Calculated properties

r²SCAN ΔSCF on r²SCAN+rVV10 geometries gives a surface Ru atom (bonded to H and 9 Ru, and to S of the adsorbate; 0.1 Å above the adsorbate-free surface's top heavy atom) beside reacted BuSH (split into C4H9S (on Ru) and H (on Ru)) on bare Ru(0001) slab (coverage 0.99 per nm²) (remark: its lab check passed, but had no case like this; other products may be lower) a Ru 3d5/2 BE (vs. EF, one-point calibration to experiment) of 279.78 eV, a Ru 3d5/2 binding energy shift relative to the substrate peak of -0.22 eV, a Ru 3d5/2 BE shift from the substrate line (initial-state part only) of -0.20 eV and a final-state contribution to the Ru 3d5/2 core-level shift relative to the substrate peak of -0.02 eV. RPBE ΔSCF on r²SCAN+rVV10 geometries predicts that a surface Ru atom (bonded to 6 Al and 4 Ru, and to Al of the adsorbate; level with the adsorbate-free surface's top heavy atom) beside intact adsorbed AlHMe2 on bare RuAl(110) (coverage 1.00 per nm²) (remark: its lab check passed, but had no case like this; partly dissociated, with a bond stretched by over 18%; its calibration, in a metal, may not carry over; at best metastable, as a reacted form is lower) has a Ru 3d5/2 BE (vs. EF, one-point calibration to experiment) of 278.58 eV.